Calculated properties

vdW-DF2 gives Al2B4N3P3 [C222] a direction-averaged hole mass mh (harmonic mean) of 0.605 m_e.

GGA-PBEsol gives Na2ZnCl4 [Cmmm] a lowest optical phonon frequency at Γ (imaginary shown as negative) of 74.65 cm⁻¹, a one-third of the trace of the high-frequency dielectric tensor of 2.746 and a direction-averaged n(0) of 1.657.